First-principles data

* CoPtAg2Al4 (P4mm): r2SCAN formation energy -0.38 eV per atom
* RuSn2 (Fm-3m, cubic): vdW-DF-C09 bulk modulus 113 GPa
* ordered Mg0.5Cd0.5Se (P-6m2, hexagonal): LDA (remark: doubtful: the gap is so narrow that the bands may be crossed or inverted) calculated band gap 0.04 eV
* MgLaLuO4 (Aem2, orthorhombic), under an applied pressure of 6 GPa: PBEsol (remark: doubtful) hole mass (harmonic mean over directions) 1.771 m_e